Simulation summary

Crystal & System & Theory & Shortest interfacial N–Rh bond, adsorbate N to surface Rh [Å] & N–N bond length in the adsorbate [Å] \\
\hline
N$_2$ on the (111) surface of rhodium precovered with 7.9 NH species per nm² & 1.01 nm² surface supercell & rev-vdW-DF2 & 1.90 & 1.13 \\